[optB88-vdW//rev-vdW-DF2] dissociation of adsorbed N₂O into adsorbed NO and N on Mo(110) at an EtCp precoverage of 2.3 nm⁻², surface cell area 1.75 nm² (remark: the same calculation in rev-vdW-DF2 missed its lab check on clean surfaces' barriers; the clean surface's cell may differ in width; the clean surface's value is doubtful): change in transition-state energy from the clean surface, with both energies relative to the gas = -0.29 eV
[r2SCAN on HSE06 geometries] anatase TiO₂, Ti-site Mn, charge +1, spin 2, about Cs symmetry, nucleus: O with 1 Mn at 1.90 Å and 2 Ti at 1.94 to 1.99 Å, 1.9 Å from the atom with the most spin (remark: a lower, rearranged state exists; a state with opposed spins is lower; the ground state is unsure): eQV_zz/h at the ¹⁷O nucleus = 2.65 MHz, spin density integrated over the atom's Voronoi cell = 0.034 electrons